First-principles data

BiCoO(AsO4) [P-1]
functional: r2SCAN+U
calculated smallest direct gap: 3.40 eV
calculated band gap in the presence of spin-orbit coupling: 3.09 eV